{"compound": "amorphous In-Ga-Zn oxide (In:Ga:Zn = 1:2:1)", "system": "O atom (bonded to 2 Ga and 2 Zn at 1.86 to 2.17 Å), defect-free, quenched sample 7", "method": "LAK on r²SCAN geometries", "remark": "such values missed their lab check; a learned potential made the glass; the sign means little, as η is near 1", "quadrupole coupling C_Q of ¹⁷O [MHz]": 0.99}
{"compound": "MgO", "space_group": "Fm-3m", "system": "Sc on Mg's site next to Sc on Mg's site, charge 0, spin 1, about D2h symmetry", "method": "HSE06", "net spin on all the Mg atoms [electrons]": 0.13, "net spin on all the O atoms [electrons]": 0.37, "net spin on all the Sc atoms [electrons]": 1.50}
{"compound": "substrate-free (0001) slab of 6 cation planes cut from hexagonal La₂O₃ (space group P-3m1)", "system": "indexed on a 3.9 × 3.9 × 6.1 Å cell, 2×2 cell, bare, doped with 1 Si for La and 1 N for O per 53 Å² cell, dopants in the outermost cation layer", "method": "LDA on r²SCAN+rVV10 geometries", "remark": "not checked against measurements; includes a lasting rearrangement of the host", "solution energy (taking up α-cristobalite and NH3 and giving off hexagonal La2O3 and H2O) [eV per Si]": 1.611, "change on doping in the vacuum-level step (face near the dopants minus far face) [eV]": -0.45}
{"compound": "W at the Σ9 symmetric tilt GB in fcc Rh with boundary plane (114) and tilt axis [11̄0]", "system": "solute coverage 0.82 atoms/nm²", "method": "r²SCAN", "remark": "this method missed its lab check", "segregation energy from its most stable site in bulk Rh (negative if bound) (most stable site) [eV]": -0.18}